First-principles data

ordered In0.5Ga0.5As0.5Sb0.5 in P3m1, #156, neutral Va_{Ga} center (next to 4 As), 32-atom cell, chemical potentials of the pure elements by SCAN (remark: doubtful: it includes the strain energy of another functional's geometry) => formation energy E_f 2.82 eV
ordered Mg0.5Zn0.5O in P-4m2, #115, neutral Va_{O} center, 32-atom cell, chemical potentials of the pure elements by PBEsol => formation energy E_f 4.77 eV
Pb3Sn2S4Se in Cm, neutral Pb vacancy (site 2 of 3), 30-atom cell, from the pure elements by PBE => formation energy E_f 1.50 eV
ordered LiCl0.5Br0.5 in R-3m, #166, neutral Br_{Cl} center, 28-atom cell, chemical potentials of the pure elements by PBE => formation energy E_f 0.47 eV
Cd6ZnS7 in P1, neutral S interstitial, 28-atom cell, from the pure elements by PBE+D3(BJ) (remark: doubtful: it includes the strain energy of another functional's geometry) => formation energy E_f 1.41 eV
InAlN2 in P3m1, neutral In vacancy (site 1 of 3), 36-atom cell, from the pure elements by PET-OMat-S (machine-learned potential) => formation energy E_f 5.87 eV
chalcopyrite SnCdAs2, neutral As_{Sn} center, 32-atom cell, chemical potentials of the pure elements by LDA (remark: doubtful: it includes the strain energy of another functional's geometry) => formation energy E_f 1.19 eV
Ni in I4/mmm, #139, neutral B_{i} center, biaxially strained by +1.5% in the (001) plane, supercell of 27 atoms, pure-element chemical potentials by PBE => formation energy E_f 0.15 eV